Ca₂Pd₉Sb₄ (P-3m1, trigonal)
functional: PBEsol
average DOS within approximately ±0.4 eV of the Fermi level: 0.470 states/eV per atom

CrMnAl₂ (P4mm, tetragonal)
functional: PET-OMat-S (machine-learned potential)
formation energy: -0.20 eV atom⁻¹